Crystal	System	Theory	Remark	Result
TiN(111) with a mixed O/OH termination (O:OH = 2:1) filling all sites of the next N layer	C atom (bonded to 3 H and O; one of 4 alike) of intact adsorbed Hf(OMe)4, adsorbate coverage of 1.08 per nm²	RPBE ΔSCF on r2SCAN+rVV10 geometries	not checked against measurements; an idealized termination; the hole is probably overscreened in this small cell	core-level C 1s binding-energy shift (relative to C bonded to 3 H and O in gaseous Hf(OMe)4, after adding the adsorbate-free surface's work function) -1.08 eV
am-HfO$_2$ with a surface OH concentration of 6.7 per nm²	C atom (bonded to H, 2 C and Mg; one of 6 alike) of intact adsorbed MgCp2, adsorbate coverage of 0.84 per nm²	HSE06 ΔSCF on r2SCAN+rVV10 geometries	not checked against measurements; one small patch, and a learned potential made the glass; partly dissociated, with a bond stretched by over 18%	core-level C 1s binding-energy shift (relative to C bonded to H, 2 C and Mg in gaseous MgCp2) -1.94 eV
dehydrated a-SiO$_2$ (strained, exposed Si sites, 1.4 free OH nm⁻²)	C atom (bonded to H, N and C; one of 2 alike) of intact adsorbed pyridine, adsorbate coverage of 0.69 per nm²	PBEsol ΔSCF on r2SCAN+rVV10 geometries	not checked against measurements; one small patch, and a learned potential made the glass; the surface is metastable, as it has a lower form; less sure, as electrons probably drifted into a level that the hole pulls down	core-level C 1s binding-energy shift (relative to C bonded to H, N and C in gaseous pyridine) 1.26 eV
bare RuAl (110) substrate	C atom (in C4H10AlO; bonded to 3 H and Al) of reacted AlMe2(OiPr) (split into C4H10AlO (on Al and Ru) and CH3 (on Ru)), adsorbate coverage of 1.00 per nm²	PBEsol ΔSCF on r2SCAN+rVV10 geometries	not checked against measurements; other products may be lower; the hole is probably overscreened in this small cell	core-level C 1s binding-energy shift (relative to C bonded to 3 H and Al in gaseous AlMe2(OiPr), after adding the adsorbate-free surface's work function) -1.22 eV
bare amorphous InGaZnO4	C atom (bonded to H, 2 C and Pt; one of 3 alike) of intact adsorbed Pt(MeCp)Me3, coverage 0.86 per nm²	HSE06 ΔSCF on r2SCAN+rVV10 geometries	not checked against measurements; one small patch, and a learned potential made the glass	core-level C 1s binding-energy shift (relative to C bonded to H, 2 C and Pt in gaseous Pt(MeCp)Me3, 1.42, 1.43 and 2.33 Å from its heavy neighbours) 0.78 eV
Ir(111) slab with a p(2×2) array of O adatoms in threefold fcc positions (¼ monolayer)	C atom (bonded to H and 2 C, and to Ir of the surface; C-C 1.49 to 1.54 Å, C-surface Ir 2.10 Å) of intact adsorbed pyrrole, adsorbate coverage of 0.98 per nm²	PBEsol ΔSCF on r2SCAN+rVV10 geometries	not checked against measurements; a bond of the surface opens	core-level C 1s binding-energy shift (relative to C bonded to H and 2 C in gaseous pyrrole, after adding the adsorbate-free surface's work function) -0.44 eV
structurally distorted (100)-oriented cubic TaN with a bare surface	C atom (bonded to 3 H and C) of intact adsorbed EtOH, adsorbate coverage of 0.65 per nm²	PBEsol ΔSCF on r2SCAN+rVV10 geometries	not checked against measurements; the thin slab distorts; the surface is metastable, as it has a lower form; the slab is probably too thin, so it may be 0.4 eV off; the hole is probably overscreened in this small cell	core-level C 1s binding-energy shift (relative to C bonded to 3 H and C in gaseous EtOH, after adding the adsorbate-free surface's work function) -1.03 eV
clean CoSi$_2$(111) with the surface stacking sequence Si/Co/Si	C atom (in CF2; bonded to 2 F, and to Si and Co of the surface) of reacted CF3 (split into CF2 (on Co and Si) and F (on Si)), adsorbate coverage of 0.91 per nm²	PBEsol ΔSCF on r2SCAN+rVV10 geometries	not checked against measurements; other products may be lower	core-level C 1s binding-energy shift (relative to C bonded to 4 H in gaseous CH4, after adding the adsorbate-free surface's work function) 1.10 eV
pristine p(2×2)-reconstructed Si(100) with buckled dimers	C atom (bonded to H and 2 C) of intact adsorbed hexafluoroacetylacetone (enol), adsorbate coverage of 0.85 per nm²	PBEsol ΔSCF on r2SCAN+rVV10 geometries	not checked against measurements; less sure, as electrons probably drifted into a level that the hole pulls down	core-level C 1s binding-energy shift (relative to C bonded to H and 2 C in gaseous Hhfac) -2.10 eV
4H-silicon carbide	complex formed by a F atom occupying a C lattice site and a P atom occupying a Si lattice site, 4H polytype, charge +2, on the C site with 4 Si at 1.89 Å and the Si site with 4 C at 1.89 to 1.90 Å, atom: C with 1 P at 1.87 Å and 3 Si at 1.90 to 1.91 Å, 1.9 Å from the defect	r2SCAN ΔSCF	such values missed their lab check	core-level C 1s binding-energy shift (relative to the same site in the perfect crystal) 1.26 eV; core-level C 1s binding-energy shift (relative to the mean over C's sites in the perfect crystal) 1.29 eV; initial-state part of the C 1s shift (relative to the same site in the perfect crystal) 1.43 eV; final-state (screening) part of the C 1s shift (relative to the same site in the perfect crystal) -0.17 eV
(0001)-oriented α-Al$_2$O$_3$ with its surface hydroxylated to 15.3 bridging OH per nm²	C atom (in C10H24MoN3; bonded to 3 H and N; one of 2 alike) of the adsorbed product of the step O-H* + Mo(NtBu)2(NMe2)2 → O-Mo(NtBu)2(NMe2)* + HNMe2, adsorbate coverage of 0.73 per nm²	HSE06 ΔSCF on r2SCAN+rVV10 geometries	not checked against measurements; the product may have lower forms	core-level C 1s binding-energy shift (relative to C bonded to 3 H and N in gaseous Mo(NtBu)2(NMe2)2) -0.45 eV
bare Co(0001) surface	C atom (in CO; bonded to O, and to 3 Co of the surface) of reacted Mo(CO)6 (split into C5MoO5 (on Co) and CO (on Co)), adsorbate coverage of 1.19 per nm²	RPBE ΔSCF on r2SCAN+rVV10 geometries	not checked against measurements; other products may be lower	core-level C 1s binding-energy shift (relative to C bonded to O and Mo in gaseous hexacarbonylmolybdenum, after adding the adsorbate-free surface's work function) -3.16 eV
Ru(0001), with a quarter layer of O in hcp hollows (2×2)	C atom (bonded to 3 H and Al) of intact adsorbed AlMe3, coverage 0.99 per nm²	PBEsol ΔSCF on r2SCAN+rVV10 geometries	not checked against measurements; partly dissociated, with a bond stretched by over 18%; at best metastable, as a reacted form is lower	core-level C 1s binding-energy shift (relative to C bonded to 3 H and Al in gaseous AlMe3, after adding the adsorbate-free surface's work function) -0.80 eV
bare NiAl (110) substrate	C atom (bonded to 3 H and N; C-N 1.47 Å; one of 6 alike) of intact adsorbed Ti(NMe2)4, adsorbate coverage of 1.08 per nm²	PBEsol ΔSCF on r2SCAN+rVV10 geometries	not checked against measurements	core-level C 1s binding-energy shift (relative to C bonded to 3 H and N in gaseous Ti(NMe2)4, after adding the adsorbate-free surface's work function) -0.68 eV
β-Si3N4(0001) with 6.0 NH2 and 6.0 NH per nm²	C atom (bonded to 3 H and Zn; one of 2 alike) of intact adsorbed ZnMe2, coverage 0.67 per nm²	r2SCAN ΔSCF on r2SCAN+rVV10 geometries	not checked against measurements	core-level C 1s binding-energy shift (relative to C bonded to 3 H and Zn in gaseous ZnMe2) -2.36 eV; initial-state part of the C 1s shift (relative to C bonded to 3 H and Zn in gaseous ZnMe2) -1.27 eV; final-state (screening) part of the C 1s shift (relative to C bonded to 3 H and Zn in gaseous ZnMe2) -1.09 eV
pristine p(2×2)-reconstructed Ge(100) with buckled dimers	C atom (bonded to 3 H and C; one of 2 alike) of intact adsorbed iPrOH, adsorbate coverage of 0.78 per nm²	r2SCAN ΔSCF on r2SCAN+rVV10 geometries	not checked against measurements	core-level C 1s binding-energy shift (relative to C bonded to 3 H and C in gaseous iPrOH) -0.74 eV; initial-state part of the C 1s shift (relative to C bonded to 3 H and C in gaseous iPrOH) 1.04 eV; final-state (screening) part of the C 1s shift (relative to C bonded to 3 H and C in gaseous iPrOH) -1.78 eV